Q: What does PBEsol ΔSCF on r2SCAN geometries give for substitutional magnesium on the hafnium site adjacent to a missing oxygen atom (MgHf–VO) in ordered Hf$_{0.5}$Zr$_{0.5}$O$_2$ (Pc) (polar orthorhombic phase, Hf and Zr in alternate (001) planes, charge -2, on the O site with 2 Hf at 2.13 to 2.25 Å and 2 Zr at 2.13 to 2.26 Å, atom: Mg with 6 O at 2.05 to 2.22 Å, part of the defect) (remark: such values missed their lab check, which had only other elements; the frozen core may make Mg's shifts 10 to 20% too large)?
A: The Mg 2p XPS chemical shift vs. Mg on the Hf site (q = -2) is -0.30 eV.

Q: What does PBEsol ΔSCF on r2SCAN geometries give for substitutional magnesium on the zinc site adjacent to substitutional tin on the indium site (MgZn–SnIn) in InGaZnO$_4$ (P2/m) (Ga and Zn ordered in rows, charge +1, on the In site with 6 O at 2.17 to 2.23 Å, atom: Mg with 5 O at 1.96 to 2.19 Å, part of the defect) (remark: such values missed their lab check, which had only other elements; the frozen core may make Mg's shifts 10 to 20% too large)?
A: The Mg 2p XPS chemical shift vs. Mg on the Zn site (q = 0) is 0.31 eV.

Q: What does PBEsol ΔSCF on r2SCAN geometries give for substitutional sulfur on the oxygen site (SO) in MgO (charge 0, atom: Mg with 5 O at 1.97 to 2.15 Å and 1 S at 2.28 Å, 2.3 Å from the defect) (remark: such values missed their lab check, which had only other elements; the frozen core may make Mg's shifts 10 to 20% too large)?
A: The E$_B$(Mg 2p) − E$_B$(Mg 2p, perfect crystal) is -0.12 eV.

Q: What does PBEsol ΔSCF on r2SCAN geometries give for substitutional fluorine on the oxygen site adjacent to substitutional magnesium on the hafnium site (FO–MgHf) in baddeleyite-type HfO$_2$ (charge -1, on the O site with 3 Hf at 2.04 to 2.14 Å, atom: Mg with 6 O at 2.01 to 2.48 Å and 1 F at 2.19 Å, part of the defect) (remark: such values missed their lab check, which had only other elements; the frozen core may make Mg's shifts 10 to 20% too large)?
A: The Mg 2p XPS chemical shift vs. Mg on the Hf site (q = -2) is 0.47 eV.

Task: estimate the r2SCAN ΔSCF result for substitutional magnesium on the titanium site (MgTi) in anatase (TiO$_2$) (charge 0, atom: Mg with 6 O at 1.94 to 2.51 Å, part of the defect) (remark: such values missed their lab check, which had only other elements; metastable, as the same atoms form a lower defect; the frozen core may make Mg's shifts 10 to 20% too large).
Answer: Mg 2p XPS chemical shift vs. Mg on the Ti site (q = -2) 0.50 eV, initial-state contribution to the Mg 2p core-level shift relative to substitutional Mg on the Ti site in charge state -2 0.46 eV and final-state screening term in ΔE$_B$(Mg 2p) relative to Mg_Ti(q = -2) 0.04 eV

Task: estimate the PBEsol ΔSCF on r2SCAN geometries result for substitutional magnesium on the silicon site adjacent to substitutional magnesium on the silicon site (MgSi–MgSi) in low quartz (SiO$_2$) (charge 0, atom: Mg with 4 O at 1.89 to 2.27 Å, part of the defect) (remark: such values missed their lab check, which had only other elements; the frozen core may make Mg's shifts 10 to 20% too large).
Answer: Mg 2p XPS chemical shift vs. Mg on the Si site (q = -2) 4.43 eV

Q: What does PBEsol ΔSCF on r2SCAN geometries give for substitutional magnesium on the silicon site adjacent to interstitial carbon ($\mathrm{Mg_{Si}}$–$\mathrm{C_{i}}$) in 4H-SiC (P6$_3$mc) (4H polytype, charge 0, on the Si site with 4 C at 1.88 to 1.89 Å and the C site with 4 Si at 1.88 to 1.90 Å, atom: Mg with 5 C at 2.03 to 2.26 Å, part of the defect) (remark: such values missed their lab check, which had only other elements; the frozen core may make Mg's shifts 10 to 20% too large)?
A: The Mg 2p XPS chemical shift vs. Mg on the Si site (q = -2) is 1.33 eV.

Q: What does HSE06 ΔSCF on r2SCAN geometries give for substitutional magnesium on the silicon site adjacent to substitutional phosphorus on the silicon site (MgSi–PSi) in beta-Si$_3$N$_4$ (P6$_3$/m) (charge -1, atom: Mg with 4 N at 1.93 to 1.98 Å, part of the defect) (remark: such values missed their lab check, which had only other elements; the frozen core may make Mg's shifts 10 to 20% too large)?
A: The Mg 2p XPS chemical shift vs. Mg on the Si site (q = -2) is 0.73 eV.

Q: What does HSE06 ΔSCF on r2SCAN geometries give for substitutional magnesium on the zinc site adjacent to a missing zinc atom (MgZn–VZn) in ZnO (charge -2, atom: Mg with 4 O at 1.88 to 2.00 Å, part of the defect) (remark: such values missed their lab check, which had only other elements; the frozen core may make Mg's shifts 10 to 20% too large)?
A: The Mg 2p XPS chemical shift vs. Mg on the Zn site (q = 0) is -1.05 eV.

Q: What does HSE06 ΔSCF on r2SCAN geometries give for substitutional magnesium on the gallium site adjacent to interstitial hydrogen ($\mathrm{Mg_{Ga}}$–$\mathrm{H_{i}}$) in GaN (charge 0, atom: Mg with 4 N at 2.02 to 2.16 Å, part of the defect) (remark: such values missed their lab check, which had only other elements; the frozen core may make Mg's shifts 10 to 20% too large)?
A: The Mg 2p XPS chemical shift vs. Mg on the Ga site (q = -1) is 1.26 eV.